Simulation summary

SCAN predicts that PbZrSr2O6 [I4/m] (remark: doubtful: it includes the strain energy of another functional's geometry) has an energy relative to the Amm2 structure of -68.68 meV/atom.

PBEsol predicts that Zr2SrBaO6 [Cmmm] has an energy relative to the Amm2 structure of -4.58 meV/atom.